* MnP-type WP (100) surface, 5.7 Å thin film: DFT-LDA electronic DOS in a window of about ±0.2 eV centered on the Fermi energy 0.538 states/eV per atom
* AlB2-type MoB2 (11-20) surface, 10.6 Å thin film: r2SCAN+rVV10 electronic DOS in a window of about ±0.2 eV centered on the Fermi energy 0.480 states/eV per atom
* AlMoB MAB phase: DFT (r2SCAN) electronic DOS in a window of about ±0.2 eV centered on the Fermi energy 0.214 states/eV per atom
* VTi2CN2 (P3m1, no. 156): DFT-LDA electronic DOS in a window of about ±0.2 eV centered on the Fermi energy 0.441 states/eV per atom
* FeLiAs (100) surface (P4/nmm, no. 129), 7.6 Å thin film: vdW-DF-C09 electronic DOS in a window of about ±0.2 eV centered on the Fermi energy 0.726 states/eV per atom, degree of spin polarisation around E_F -33.99 %, largest on-site spin moment 2.136 μB
* CaF2-type NiSi2 (111) surface, 15.7 Å thin film: DFT (r2SCAN) electronic DOS in a window of about ±0.2 eV centered on the Fermi energy 0.302 states/eV per atom
* ordered Hf0.5Ti0.5Si (100) surface (Pmn21, no. 31), 7.4 Å thin film: DFT (PBEsol) electronic DOS in a window of about ±0.2 eV centered on the Fermi energy 0.598 states/eV per atom
* B2 AlNi (110) surface, 6.0 Å thin film: DFT-LDA (remark: doubtful: the k-mesh, or the interpolation on it, may be too coarse) electronic DOS in a window of about ±0.2 eV centered on the Fermi energy 0.455 states/eV per atom
* 1T-TaS2: DFT-LDA electronic DOS in a window of about ±0.2 eV centered on the Fermi energy 0.447 states/eV per atom, ⟨v_F⟩ 5.811 10⁵ m/s
* AuAgSn2, (10-10) film, about 7 Å thick, with Si for the outermost Sn: DFT-LDA electronic DOS in a window of about ±0.2 eV centered on the Fermi energy 0.362 states/eV per atom
* MnP, (001) film, about 9 Å thick: DFT-LDA (remark: doubtful: a missing or small moment may come from starting with too little spin, or none) electronic DOS in a window of about ±0.2 eV centered on the Fermi energy 1.291 states/eV per atom
* Tl2VCS (P-6m2): DFT-LDA electronic DOS in a window of about ±0.2 eV centered on the Fermi energy 0.607 states/eV per atom, degree of spin polarisation around E_F 58.46 %, largest on-site spin moment 0.932 μB
* 2H-NbS2 (P63/mmc): optB88-vdW electronic DOS in a window of about ±0.2 eV centered on the Fermi energy 0.921 states/eV per atom
* FeSb2, (010) film, about 13 Å thick, with As for the outermost Sb: WC electronic DOS in a window of about ±0.2 eV centered on the Fermi energy 0.651 states/eV per atom, degree of spin polarisation around E_F -34.68 %, largest on-site spin moment 1.412 μB
* 2H-Ag (0001) surface, 7.1 Å thin film: SCC-DFTB (tight binding) electronic DOS in a window of about ±0.2 eV centered on the Fermi energy 0.374 states/eV per atom
* Co (111) surface (Fm-3m, no. 225), 12.0 Å thin film: DFT (PBEsol) electronic DOS in a window of about ±0.2 eV centered on the Fermi energy 0.941 states/eV per atom, degree of spin polarisation around E_F -67.61 %, largest on-site spin moment 1.690 μB
* CoMn (P-6m2, no. 187): DFT (PBEsol) electronic DOS in a window of about ±0.2 eV centered on the Fermi energy 1.297 states/eV per atom, ⟨v_F⟩ 3.180 10⁵ m/s
* hcp Tc (10-10) surface (P63/mmc, no. 194), 11.8 Å thin film: DFT (PBE) electronic DOS in a window of about ±0.2 eV centered on the Fermi energy 0.970 states/eV per atom
* RhRu3 (001) surface (Cmcm, no. 63), 8.6 Å thin film: DFT (PBE) electronic DOS in a window of about ±0.2 eV centered on the Fermi energy 1.208 states/eV per atom
* LiZrNbCu (Pmm2): DFT-LDA electronic DOS in a window of about ±0.2 eV centered on the Fermi energy 0.824 states/eV per atom
* GeAlAsSe (110) surface (P4/mmm, no. 123), 8.2 Å thin film: DFT (PBE) electronic DOS in a window of about ±0.2 eV centered on the Fermi energy 0.276 states/eV per atom
* Co2FeSi (110) surface (Fm-3m, no. 225), 7.8 Å thin film: DFT (PBEsol) electronic DOS in a window of about ±0.2 eV centered on the Fermi energy 0.619 states/eV per atom, degree of spin polarisation around E_F -17.63 %, largest on-site spin moment 2.865 μB
* MgAl (R-3m): DFT-LDA electronic DOS in a window of about ±0.2 eV centered on the Fermi energy 0.399 states/eV per atom, ⟨v_F⟩ 12.09 10⁵ m/s
* InSb (P4/nmm, no. 129), 2D slab, 4 monolayers: WC (remark: doubtful: the k-mesh, or the interpolation on it, may be too coarse) electronic DOS in a window of about ±0.2 eV centered on the Fermi energy 0.217 states/eV per atom